First-principles data

## N at the Σ13 (431)[-111] symmetric tilt grain boundary in fcc Cu, substituted for the most compressed Cu atom, one solute atom per 0.98 nm² of grain boundary
r²SCAN results
remark: this method missed its lab check; the solute relaxes over 1 Å off that site
segregation energy relative to an interstitial site in bulk Cu (negative = favorable segregation): 0.35 eV